Simulation summary

crystal  symmetry  system  theory  surface energy σ [J/m^2]
Ag2Ti2SiGe  Pmn21  (100) surface, 5.7 Å film  GGA-PBEsol  1.78